When tetragonal SrCu9Ge4 in I4/mcm, tetragonal is calculated with r²SCAN, the bulk modulus is 119 GPa. When Ti2CuSb3 in P-4m2 is calculated with r²SCAN, the colour CIELAB (L*) is 75, the colour CIELAB (a*) is 0.00, the colour CIELAB (b*) is -4 and the colour CIELAB (C*) is 4. We ran r²SCAN on CaPt4Zn4 in P42/nmc and found that its volume is 17.1 Å³/atom. We ran r²SCAN on hexagonal Zr3NiAu2Al3 in P-62m, hexagonal and found that its bulk modulus is 146 GPa. We ran r2SCAN+rVV10 on trigonal Y2H2IBr3 in P3m1, trigonal and found that its electron density of states mass is 4.6 m_e, its effective density of conduction states at 300 K is 2.5e+20 per cm³, its distance to the next conduction band is 0.07 eV, its hole mass is 2.0 m_e, its hole density of states mass is 4.4 m_e and its effective density of valence states at 300 K is 2.3e+20 per cm³. We ran r²SCAN on tetragonal Ni3RuGa4 in P4/mmm, tetragonal and found that its states at the Fermi level per eV per atom of its element (Ni 3d) is 0.47, its states at the Fermi level per eV per atom of its element (Ru 4d) is 0.48, its states at the Fermi level per eV per atom of its element (Ga 4s) is 0.033 and its states at the Fermi level per eV per atom of its element (Ga 4p) is 0.20. When orthorhombic ScIr6Al5 in Immm, orthorhombic is calculated with r²SCAN, the electrons per atom (filled shells, Sc 3d) is 2.0, the band centre from the Fermi level (filled shells, Sc 3d) is -4.02 eV, the electrons per atom (filled shells, Ir 5d) is 8.2, the band centre from the Fermi level (filled shells, Ir 5d) is -4.01 eV, the electrons per atom (filled shells, Al 3p) is 2.2 and the band centre from the Fermi level (filled shells, Al 3p) is -5.38 eV. We ran r²SCAN on tetragonal ScZrAg2 in P4mm, tetragonal and found that its mean Bader charge (Sc) is 1.31 e, its mean Bader charge (Zr) is 0.29 e and its mean Bader charge (Ag) is -0.80 e. When monoclinic La3Ni2Zn2 in C2/m, monoclinic is calculated with r²SCAN, the elastic constant (C44) is 21.3 GPa, the elastic constant (C55) is 13.2 GPa, the elastic constant (C66) is 3.9 GPa, the elastic constant (C15) is 4.0 GPa, the elastic constant (C25) is 5.6 GPa and the elastic constant (C35) is 4.6 GPa. We ran r²SCAN on rhombohedral Sn3(PO4)F3 in R3, rhombohedral and found that its hole mass (in the ab plane) is 3.3 m_e and its hole mass (along c) is 5.2 m_e. When trigonal RbLaCdCl6 in P-31c, trigonal is calculated with r2SCAN+rVV10, the mean electron mass is 1.60 m_e. We ran r2SCAN+U on monoclinic FeSnF4 in P21/c, monoclinic and found that its electrons per atom (filled shells, F 2p) is 5.7 and its band centre from the valence band top (filled shells, F 2p) is -5.19 eV. When Ca2Au4Al3Ge in P-4m2 is calculated with r²SCAN, the plasma frequency is 5.09 eV, the rms Fermi velocity is 7.47 ×10⁵ m/s, the resistivity times mean free path is 14.7 ×10⁻¹⁶ Ω m², the lowest plasma frequency is 2.36 eV, the highest plasma frequency is 6.01 eV and the resistivity times mean free path along best axis is 10.7 ×10⁻¹⁶ Ω m². When Ca4Bi2Sb in I-42d is calculated with r2SCAN+rVV10, the electrons per atom (filled shells, Bi 6s) is 1.8, the band centre from the Fermi level (filled shells, Bi 6s) is -9.99 eV, the electrons per atom (filled shells, Bi 6p) is 4.7, the band centre from the Fermi level (filled shells, Bi 6p) is -1.33 eV, the electrons per atom (filled shells, Sb 5s) is 1.8 and the band centre from the Fermi level (filled shells, Sb 5s) is -8.35 eV. We ran r²SCAN on trigonal Ba3CaGe2O6 in P-3m1, trigonal and found that its mean electron mass is 1.10 m_e. When Ba4Zn2Al3 in C2/m is calculated with r²SCAN, the volume is 32.3 Å³/atom. We ran r²SCAN on tetragonal Ti4ZnGa11 in P4mm, tetragonal and found that its electrons per atom (filled shells, Ga 4p) is 2.2 and its band centre from the Fermi level (filled shells, Ga 4p) is -4.22 eV. When orthorhombic CoNiGa2 in Cmcm, orthorhombic is calculated with r²SCAN, the wavelength (dip in reflectance) is 600 nm and the reflectance (dip in reflectance) is 41 %. We ran r²SCAN on orthorhombic Sr2IrPdIn4 in Amm2, orthorhombic and found that its mean Bader charge (Sr) is 1.36 e, its mean Bader charge (Ir) is -1.52 e, its mean Bader charge (Pd) is -1.11 e and its mean Bader charge (In) is -0.02 e. When orthorhombic RuO2 in Pbcn, orthorhombic is calculated with r²SCAN, the Neel temperature is 356 K, the mean field temperature is 471 K, the Curie Weiss temperature is -302 K, the magnon bandwidth is 235 meV, the fastest magnon speed is 66 km/s and the slowest magnon speed is 43 km/s. When tetragonal ThGeTe in I4/mmm, tetragonal is calculated with r2SCAN+rVV10, the interband ε2 (3 eV) is 18 and the interband ε2 (5 eV) is 10. When tetragonal La2Ni4PdGa3 in P-4m2, tetragonal is calculated with r²SCAN, the electrons per atom (filled shells, La 5d) is 2.2, the band centre from the Fermi level (filled shells, La 5d) is -2.61 eV, the electrons per atom (filled shells, La 4f) is 0.2, the band centre from the Fermi level (filled shells, La 4f) is -1.73 eV, the electrons per atom (filled shells, Ni 3d) is 8.9 and the band centre from the Fermi level (filled shells, Ni 3d) is -1.83 eV. When monoclinic Na2Mn3Cl8 in C2/m, monoclinic is calculated with r2SCAN+U, the electron mass (along c) is 1.9 m_e. We ran r2SCAN+U+rVV10 shifted to the HSE06 gap on orthorhombic ScVO2Cl2 in Pmm2, orthorhombic and found that its refractive index at 589 nm (along a) is 2.00, its refractive index at 589 nm (along b) is 1.90 and its refractive index at 589 nm (along c) is 1.91.